TiNbN [P4/nmm]; GGA-PBEsol; lowest ω_opt(Γ) (< 0 if imaginary): 126.2 cm^-1